Relaxed structures from a DFT study of a free-standing (110) film of 7 cation layers cut from tetragonal (P42/nmc) Hf0.5Zr0.5O2; indexed on a 3.6 × 3.6 × 5.2 Å cell, Hf and Zr in alternate planes, bare

They can include metastable forms, forms that only their symmetry keeps from distorting, and reference structures, such as a clean host or a free molecule. Many lattices were held, and may come from another functional. Learned potentials proposed many of the starting structures, and made any amorphous part.

A film (7 Hf, 28 O and 7 Zr atoms), relaxed in r2SCAN+rVV10:
42
Lattice="5.0625 0 0 0 5.1806 0 0 0 31.9" pbc="T T F"
O 4.264 0.84 6.992
O 1.65 3.356 7.13
Zr 3.025 4.733 7.869
Hf 0.422 2.101 8.045
O 4.087 3.321 8.808
O 1.628 0.658 8.863
O 4.067 0.585 9.612
O 1.364 3.055 9.85
Hf 2.585 1.586 10.573
Zr 0.008 4.301 10.71
O 3.806 2.914 11.441
O 1.131 0.7 11.714
O 3.648 0.419 12.172
O 0.972 3.434 12.53
Hf 4.77 1.899 13.109
Zr 2.228 4.729 13.455
O 3.51 3.194 14.012
O 1.178 1.154 14.41
O 3.721 0.774 14.784
O 1.389 3.891 15.249
Hf 2.638 2.306 15.739
Zr 0.096 0.007 16.127
O 3.907 3.608 16.626
O 1.163 1.6 17.076
O 3.677 1.198 17.426
O 0.913 4.349 17.926
Hf 4.751 2.752 18.386
Zr 2.222 0.457 18.781
O 3.466 4.039 19.27
O 1.147 2.032 19.71
O 3.697 1.638 20.107
O 1.409 4.788 20.58
Hf 2.633 3.205 21.057
Zr 0.092 0.886 21.423
O 3.933 4.465 21.942
O 1.195 2.4 22.308
O 3.697 2.079 22.867
O 0.987 5.126 23.218
Hf 4.808 3.647 23.767
Zr 2.24 1.202 24.042
O 3.492 4.849 24.669
O 0.966 2.468 24.908

A film (7 Hf, 28 O and 7 Zr atoms), relaxed in r2SCAN+rVV10:
42
Lattice="5.0625 0 0 0 5.1806 0 0 0 31.9" pbc="T T F"
O 4.896 3.625 6.978
O 2.113 0.999 7.282
Zr 3.667 4.92 7.865
Hf 0.964 2.388 8.143
O 2.449 3.624 8.676
O 4.471 1.27 9.039
O 4.841 3.893 9.564
O 1.757 1.576 10.023
Hf 3.382 2.753 10.478
Zr 0.562 0.171 10.836
O 2.154 4.129 11.287
O 4.059 1.264 11.796
O 4.501 3.777 12.166
O 1.342 0.922 12.7
Zr 2.963 4.89 13.124
Hf 0.122 2.31 13.513
O 1.739 3.502 13.94
O 3.654 1.21 14.478
O 4.099 3.822 14.807
O 0.961 1.528 15.325
Hf 2.564 2.728 15.77
Zr 4.791 0.153 16.152
O 1.327 4.087 16.609
O 3.265 1.271 17.123
O 3.686 3.793 17.487
O 0.584 0.968 17.928
Zr 2.12 4.875 18.455
Hf 4.392 2.295 18.793
O 0.881 3.547 19.341
O 2.946 1.148 19.745
O 3.265 3.756 20.205
O 0.357 1.336 20.461
Hf 1.734 2.6 21.166
Zr 4.15 0.079 21.359
O 0.534 3.966 22.041
O 3.146 1.607 22.301
O 0.718 1.584 23.08
O 3.22 4.304 23.074
Hf 4.602 3.024 23.855
Zr 2.109 0.523 24.046
O 0.768 4.289 24.769
O 3.365 1.799 24.922

A film (7 Hf, 28 O and 7 Zr atoms), relaxed in r2SCAN+rVV10:
42
Lattice="5.0625 0 0 0 5.1806 0 0 0 31.7" pbc="T T F"
O 0.545 1.6 6.995
O 3.272 4.201 7.226
Zr 1.775 0.31 7.883
Hf 4.443 2.855 8.124
O 3.027 1.564 8.745
O 0.907 3.982 9.025
O 0.609 1.367 9.574
O 3.576 3.765 9.926
Hf 2.054 2.495 10.5
Zr 4.831 5.083 10.812
O 3.365 1.255 11.432
O 1.291 3.973 11.783
O 0.939 1.422 12.137
O 3.919 4.158 12.543
Zr 2.473 0.329 13.146
Hf 0.182 2.917 13.474
O 3.957 1.333 14.285
O 1.569 4.142 14.464
O 1.413 1.613 14.604
O 4.223 3.81 15.108
Hf 2.826 2.491 15.816
Zr 0.288 0.184 15.862
O 2.157 0.686 16.744
O 4.502 1.854 16.917
O 1.963 3.399 17.401
O 4.688 4.597 17.649
Hf 0.304 2.751 18.484
Zr 2.791 5.023 18.534
O 1.597 1.391 19.275
O 3.908 3.493 19.689
O 3.931 0.935 20.028
O 1.44 3.914 20.061
Hf 2.627 2.272 20.93
Zr 5.026 4.851 21.218
O 1.054 1.34 21.855
O 3.681 3.594 22.155
O 3.714 0.979 22.74
O 1.116 3.832 22.871
Hf 0.007 2.283 23.606
Zr 2.607 4.803 23.802
O 1.272 1.053 24.53
O 3.82 3.507 24.705

A film (7 Hf, 28 O and 7 Zr atoms), relaxed in r2SCAN+rVV10:
42
Lattice="5.0625 0 0 0 5.1806 0 0 0 31.9" pbc="T T F"
O 0.47 1.781 7.025
O 3.23 4.395 7.3
Zr 1.699 0.488 7.916
Hf 4.388 3.025 8.176
O 2.933 1.765 8.746
O 0.873 4.144 9.081
O 0.531 1.524 9.607
O 3.566 3.88 10.02
Hf 1.982 2.662 10.528
Zr 4.787 0.062 10.87
O 3.25 1.342 11.386
O 1.285 4.159 11.847
O 0.875 1.636 12.187
O 3.951 4.402 12.664
Zr 2.402 0.506 13.164
Hf 0.18 3.11 13.557
O 3.745 1.751 14.107
O 1.699 4.197 14.552
O 1.275 1.638 14.735
O 4.309 4.022 15.267
Hf 2.855 2.616 15.787
Zr 0.539 0.172 16.132
O 2.287 0.947 16.943
O 4.59 1.971 16.867
O 1.839 3.684 17.313
O 4.659 4.79 17.898
Hf 0.294 2.859 18.467
Zr 2.769 5.098 18.715
O 1.508 1.495 19.344
O 3.827 3.362 19.723
O 1.384 3.958 20.103
O 3.696 0.767 20.426
Hf 2.441 2.339 21.047
Zr 4.962 4.692 21.385
O 1.16 1.038 21.966
O 3.882 3.178 22.29
O 1.374 3.443 22.845
O 4.021 0.476 23.138
Hf 0.244 1.906 23.747
Zr 2.808 4.367 24.004
O 1.53 0.682 24.666
O 4.081 3.105 24.875

A film (7 Hf, 28 O and 7 Zr atoms), relaxed in r2SCAN+rVV10:
42
Lattice="5.0625 0 0 0 5.1806 0 0 0 32" pbc="T T F"
O 2.56 4.066 7.018
O 0.229 1.553 7.331
Hf 3.771 2.807 7.956
Zr 1.419 0.164 8.144
O 5.017 4.094 8.712
O 2.984 1.271 9.09
O 2.636 3.779 9.612
O 0.664 0.957 10.089
Zr 4.097 4.953 10.528
Hf 1.85 2.358 10.905
O 0.242 3.541 11.327
O 3.411 1.282 11.854
O 2.952 3.905 12.203
O 1.07 1.636 12.78
Hf 4.472 2.794 13.158
Zr 2.269 0.2 13.563
O 0.612 4.222 13.932
O 3.832 1.314 14.535
O 3.347 3.814 14.827
O 1.512 0.901 15.452
Zr 4.903 4.931 15.805
Hf 2.705 2.348 16.212
O 1.033 3.478 16.566
O 4.244 1.244 17.185
O 3.764 3.873 17.471
O 1.91 1.639 18.076
Hf 0.247 2.773 18.44
Zr 3.105 0.195 18.845
O 1.436 4.215 19.209
O 4.645 1.32 19.81
O 4.177 3.822 20.152
O 2.313 0.924 20.699
Zr 0.69 4.919 21.112
Hf 3.522 2.334 21.483
O 1.868 3.484 21.901
O 4.984 1.19 22.401
O 4.596 3.818 22.91
O 2.599 1.482 23.294
Hf 1.096 2.703 23.805
Zr 3.809 0.176 24.092
O 2.238 4.106 24.655
O 5.034 1.476 24.982

A film (7 Hf, 28 O and 7 Zr atoms), relaxed in r2SCAN+rVV10:
42
Lattice="5.0625 0 0 0 5.1806 0 0 0 31.7" pbc="T T F"
O 1.597 3.419 7.006
O 4.105 0.977 7.123
Zr 2.808 4.745 7.898
Hf 0.324 2.2 8.061
O 4.285 3.731 8.771
O 1.601 0.843 8.961
O 1.682 3.449 9.57
O 4.204 1.151 9.783
Zr 0.36 4.77 10.464
Hf 2.759 2.165 10.773
O 4.089 3.579 11.468
O 1.298 1.023 11.719
O 1.508 3.622 12.075
O 3.764 1.132 12.446
Hf 0.058 2.579 13.091
Zr 2.406 5.056 13.359
O 3.459 3.302 14.052
O 1.132 1.353 14.395
O 0.933 3.944 14.584
O 3.35 0.478 15.113
Hf 2.511 2.477 15.642
Zr 0.103 0.124 15.981
O 4.329 2.175 16.506
O 1.735 3.835 17.057
O 1.491 1.276 17.201
O 4.262 4.493 17.621
Hf 0.27 2.748 18.226
Zr 2.576 0.062 18.561
O 3.974 1.528 19.121
O 1.05 4.196 19.573
O 1.384 1.655 19.891
O 3.457 4.396 20.294
Zr 4.924 0.572 20.861
Hf 2.136 3.136 21.201
O 3.677 1.881 21.761
O 0.697 4.296 22.115
O 1.008 1.679 22.655
O 3.104 4.065 22.96
Hf 4.533 2.791 23.566
Zr 1.861 0.156 23.802
O 3.367 1.438 24.459
O 0.63 4.049 24.694
